cubic vanadium carbide (VC) (space group Fm-3m), (110) surface, 16.1 Å slab model cleaved along a stepped path, 4.14 Å by 5.86 Å cell, C atom 1.38 Å deeper than the atom nearest the vacuum / r2SCAN (remark: r2SCAN probably overstates the clean faces' magnetism; the slab has begun to turn into another phase) / Bader charge: -1.48 e / shortest C-V distance: 1.868 Å
orthorhombic hafnium oxide (HfO2) (space group Pca21), substitutional zirconium impurity at the hafnium site paired with an oxygen self-interstitial, charge 0, at a 3-fold site of O, C1 symmetry, local vibrational mode: the only one, mainly a stretch of O-O / r2SCAN / share of the mode's kinetic energy (on the defect's O): 0.54 / share of the mode's kinetic energy (on an O 1.45 Å from the defect's O): 0.44
OH-terminated α-cristobalite SiO2(101) bearing 4.9 single Si–OH groups per square nanometer, C atom (in C4H10AlO3; bonded to 2 H, C and Al) of the adsorbed product of the step O-AlEt2* + O3 → O-AlEt(OOOEt)* (earlier: AlEt3 monomer binds at O-H and loses Et as C2H6), coverage 0.61 × 10¹⁴ cm⁻² / r2SCAN ΔSCF on r2SCAN+rVV10 geometries (remark: not checked against measurements; the product may have lower forms) / core-level C 1s binding-energy shift (relative to C bonded to 2 H, C and Al in gaseous AlEt3): -0.42 eV / initial-state part of the C 1s shift (relative to C bonded to 2 H, C and Al in gaseous AlEt3): 0.00 eV / final-state (screening) part of the C 1s shift (relative to C bonded to 2 H, C and Al in gaseous AlEt3): -0.42 eV
polar orthorhombic (Pca21) HfO2 with Mg on 3.12% of the cation sites and W on 3.12% of the cation sites, stress-free, one quasi-random Hf30MgWO64 cell, uniform polarization reversal with the polar and spacer layers swapping roles / HSE06 on r2SCAN+rVV10 geometries / calculated band gap (at the transition state): 4.4 eV
perovskite (CaTiO3)_8 containing 1 substitutional C at Ti positions, stress-free cell, P1, pseudocubic setting a ≤ b ≤ c, monodomain state at 0 K, mechanically clamped / LDA (remark: the same calculation in r2SCAN+rVV10 missed its lab check; the cell is polar, so this may be a frozen ferroelectric's response; r2SCAN+rVV10 overestimates undoped CaTiO3's permittivity) / mean static permittivity: 75.7 / static permittivity along a: 59.0 / static permittivity along b: 73.3 / static permittivity along c: 94.8
near-interface Si dangling bond (three N neighbours) with an extra S, SiO2 on Si3N4, at a depth of 6.8 Å in amorphous Si3N4 from interface 1 / HISS (remark: one site in one model; a metastable level in HSE06; a lower structure may be missing; the passivant also bonds to other atoms; its rebonding leaves an atom further out short of a bond; the same calculation in HSE06 missed its lab check) / transition level above valence band of amorphous Si3N4 (+1/0): 3.12 eV / transition level above valence band of amorphous Si3N4 (0/-1): 2.56 eV
amorphous In-Ga-Zn-O (In:Ga:Zn = 3:1:1), O atom (bonded to 3 In and 1 Zn at 2.01 to 2.21 Å), pristine structure from quench run 5 / LAK on r2SCAN geometries (remark: such values missed their lab check; a learned potential made the glass) / quadrupole coupling C_Q of ¹⁷O: -1.60 MHz
bare AlN(10-10), band of the symmetric Si-C stretch of CH3 bonded to Si (mixed with the Al-N stretch of N bonded to three Al and Si; skeletal bend at Al bonded to four N; the higher in wavenumber of 2 such; one mode per cell) at the reacting site after the step SiMe3(NMe2) → SiMe3* + NMe2*, slab model with a cell area of 0.9 nm² / PBEsol (remark: the product may have lower forms; less sure, as it couples to atoms that were held) / harmonic wavenumber: 660 cm-1
(2×1)-reconstructed Si(100) surface with each dimer atom capped by one F, C atom (bonded to 3 H and N; one of 10 alike) of intact adsorbed Ta(NMe2)5, coverage 0.85 × 10¹⁴ cm⁻² / HSE06 ΔSCF on r2SCAN+rVV10 geometries (remark: not checked against measurements; at best metastable, as a reacted form is lower) / core-level C 1s binding-energy shift (relative to C bonded to 3 H and N in gaseous Ta(NMe2)5): 0.36 eV
cubic boron phosphide (BP) (space group F-43m), shear plane (111), shear direction [1-10], remaining stresses zero / RPBE / true shear stress (at 1.4% shear strain): 2.03 GPa / true shear stress (at 3.5% shear strain): 5.05 GPa / true shear stress (at 7% shear strain): 9.95 GPa / true shear stress (at 10.5% shear strain): 14.6 GPa / true shear stress (at 14% shear strain): 18.5 GPa / true shear stress (at 17.5% shear strain): 21.5 GPa
Ir(cod)Cp adsorbed on Ir(111) precovered with 5.6 NH per nm², 1.61 nm² cell, cod: 1,5-cyclooctadiene / optB88-vdW//rev-vdW-DF2 (remark: the same calculation in rev-vdW-DF2 missed its lab check on clean surfaces; the layer has a lower arrangement that the search missed; the search may have missed a lower arrangement of the layer) / formation energy (against Ir(cod)Cp(g)): -1.23 eV
Ti(OiPr)4 adsorbed on fluorinated bixbyite Y2O3(111), with 3.1 bridging F per nm², molecularly adsorbed at 0.52 per nm² / r2SCAN+rVV10 / deformation energy of the surface: 0.42 eV / deformation energy of the adsorbate: 1.05 eV / interaction energy of the deformed adsorbate and surface: -4.77 eV / nonlocal dispersion term of the adsorption energy: -1.01 eV
gas-phase dissociation PMe2(NEtMe) → PMe2 + NEtMe / CCSD(T)//ωB97X-D3(BJ) (remark: not checked against measurements) / bond dissociation energy at 0 K: 2.99 eV
a-In-Ga-O (cation ratio In:Ga = 1:1), Ga atom (bonded to 5 O; 2.69 Å from the defect) at interstitial H (charge +1; as a hydroxyl; nearest metals In at 2.5 Å, Ga at 2.7 Å, In at 2.7 Å, In at 2.8 Å and Ga at 2.9 Å) / HSE06 on r2SCAN geometries (remark: such values missed their lab check; a learned potential made the glass) / quadrupole coupling C_Q of ⁷¹Ga: 25.5 MHz
ligand-exchange pathway from SnHCl3 + BH3 to SnH2Cl2 + BH2Cl in the gas phase / transition-state theory with Eckart tunneling on ωB97M-V//ωB97X-D3(BJ) (remark: not checked against measurements; overstated, as the saddle lies below the reactants) / log10 of the rate constant in cm³ molecule⁻¹ s⁻¹ (100 °C, high-pressure limit): -14.3 / log10 of the rate constant in cm³ molecule⁻¹ s⁻¹ (200 °C, high-pressure limit): -14.0 / log10 of the rate constant in cm³ molecule⁻¹ s⁻¹ (300 °C, high-pressure limit): -13.9 / log10 of the rate constant in cm³ molecule⁻¹ s⁻¹ (400 °C, high-pressure limit): -13.7
amorphous In-Ga-Zn oxide (In:Ga:Zn = 2:3:1), Zn atom (bonded to 4 O; to 5 O without the defect; 3.74 Å from the defect) at interstitial H (charge -1; as a hydroxyl; nearest metals In at 2.6 Å, Ga at 2.8 Å, In at 2.9 Å, Ga at 3.0 Å and In at 3.1 Å) / HSE06 on r2SCAN geometries (remark: such values missed their lab check; a learned potential made the glass; metals trap two of the electrons, and in HSE06 such forms are almost never as stable as charge +1; includes a lasting rearrangement of the glass) / quadrupole coupling C_Q of ⁶⁷Zn: 35.9 MHz